Computed values

r²SCAN+D3(BJ)-ATM gives Na2LiAlH6 [Fm-3m, #225] an ω_max(Γ) of the simulation cell of 1729 cm-1.

PET-OMat-S (machine-learned potential) gives AcSCl [F-43m, #216] an atomic volume of 29.3 Å3/atom.

GGA-PBEsol predicts that BaLa2Ir [R3m, #160] has a density of 6.612 g/cm^3, a mean nearest-neighbor separation of 3.180 angstrom, a lattice parameter a of 4.233 angstrom, a unit-cell edge length c of 29.49 angstrom and a ⟨d⟩ from the Ir site to its 6 NNs of 2.846 angstrom.

GGA-PBEsol predicts that TaV2N3 [P6_3mc, #186] has a density of states N(E) averaged over approximately E_F ± 0.4 eV of 0.538 states/eV per atom, a Voigt–Reuss–Hill shear modulus of 63.47 GPa, a modulus of elasticity (Hill average) of 175.8 GPa, an elastic stiffness coefficient c11 of 319.3 GPa, an elastic stiffness coefficient c12 of 183.0 GPa and an elastic stiffness coefficient c13 of 207.6 GPa.

GGA-PBEsol gives Na2ScBiS4 [P2/m, #10] an atomic volume of 21.6 Å3/atom.

PBEsol+D3 gives Cs2Mg2PBi [P4mm] a calculated bandgap energy of 0.70 eV.

HSE gives HfW5Ga2 [P-4m2, #115] a calculated bandgap energy of 0.00 eV.

MS1 gives Ba2GaNbO6 [Fm-3m, #225] a calculated smallest direct gap of 3.738 eV.

GGA-PBEsol gives NaCuZnSnSe4 [I-4, #82] (remark: without LO-TO splitting) a maximum zone-center phonon frequency (no LO-TO splitting) of 226 cm-1.

HSE06+BSE gives ZrO2 [Pca2_1, #29] a BSE refractive index at 589 nm of 2.346. Experiment gives ZrO2 (cubic, Fm-3m) a refractive index of 2.149 (single crystal, at 683 nm, cubic phase retained at room temperature).

HSE predicts that Ti5Pt [Cmmm] has a frequency of the lowest Γ-point optical mode (negative values denote imaginary frequencies) of 70.88 cm-1.

GGA-PBEsol gives Ca2Hg2SiGe [P-6m2, #187] a density of 6.985 g/cm^3, a mean nearest-neighbor separation of 2.803 angstrom, a lattice parameter a of 4.461 angstrom, a unit-cell edge length c of 8.029 angstrom and a ⟨d⟩ from the Hg site to its 3 NNs of 2.576 angstrom.

HSE predicts that NaGaO2 [R-3m, #166] (+3% biaxial strain in the (0001) plane) has a calculated smallest direct gap of 4.735 eV, a strain energy of 20.65 meV per atom and a mean in-plane normal stress in the tension-positive convention of 10.25 GPa.

HSE12 predicts that Ru3WO8 [Immm, #71] (remark: doubtful) has a calculated smallest direct gap of 1.279 eV.

r²SCAN predicts that Sc3Ir2In3 [P-62m, #189] has a density of 9.084 g/cm^3, a mean nearest-neighbor separation of 2.832 angstrom, a lattice parameter a of 7.493 angstrom, a unit-cell edge length c of 3.248 angstrom and a ⟨d⟩ from the Sc site to its 12 NNs of 3.034 angstrom.

PET-OMat-S (machine-learned potential) gives SrMgSe2 [R-3m, #166] (+1% biaxial strain in the (0001) plane) a strain energy of 1.467 meV per atom and a mean in-plane normal stress in the tension-positive convention of 0.902 GPa.

HISS+SOC gives BeCd2Te3 [Cc, #9] a calculated bandgap energy of 2.29 eV.

HSE predicts that CdZnIn4O8 [R3m, #160] (+1.6% biaxial strain in the (0001) plane) has an atomic volume of 13.5 Å3/atom.

r²SCAN+rVV10+SOC gives ZrPt2S2Te4 [P3m1, #156] (+2.25% biaxial strain in the (0001) plane) an atomic volume of 24.6 Å3/atom.

GGA-PBEsol predicts that Ti4GaO2S [P-6m2, #187] has an incompressibility of 178 GPa.

GGA-PBEsol predicts that NiZnAl [Imma, #74] has an incompressibility of 120 GPa.

r²SCAN+rVV10 predicts that Ca2PdN2 [I4/mmm, #139] has a density of states N(E) averaged over approximately E_F ± 0.2 eV of 0.866 states/eV per atom.

GGA-PBEsol predicts that In2Al5Sb7 [R3m, #160] has a frequency of the lowest Γ-point optical mode (negative values denote imaginary frequencies) of 24.28 cm-1.

GGA-PBEsol predicts that MgPb2SSe2 [Cmc2_1, #36] has a calculated bandgap energy of 0.91 eV.

r²SCAN gives TaNb5S6 [P-31m, #162] (+1% biaxial strain in the (0001) plane) (remark: without LO-TO splitting) a maximum zone-center phonon frequency (no LO-TO splitting) of 372 cm-1.

PET-MAD-S 1.6 (machine-learned potential) predicts that Cd6SSe4Te [P3m1, #156] (remark: without LO-TO splitting) has a maximum zone-center phonon frequency (no LO-TO splitting) of 277 cm-1.

HSE gives NaLiHgF6 [P312] a calculated bandgap energy of 0.00 eV.

SOGGA11 predicts that AlInN2 [P-4m2, #115] (+1% uniaxial strain along [100]) (remark: doubtful) has an orientationally averaged electronic relative permittivity ε_r,∞ of 6.124 and a directionally averaged long-wavelength refractive index of 2.475.

N12 gives CaMgTl2Br3Cl3 [P1, #1] (remark: doubtful: the cells may differ in a second way, such as a distortion that only some of them made, so their differences needn't come from the stated change) an orientationally averaged electronic relative permittivity ε_r,∞ of 3.741.

r²SCAN predicts that AlGa3PAsSb2 [Pm, #6] has an electron effective mass of 0.12 m_0.

HSEsol predicts that HfZrWC2 [R3m, #160] has an atomic volume of 13.4 Å3/atom.

Stillinger-Weber (force field) gives Cd3ZnTe3S [Pmm2, #25] a frequency of the lowest Γ-point optical mode (negative values denote imaginary frequencies) of 57.16 cm-1.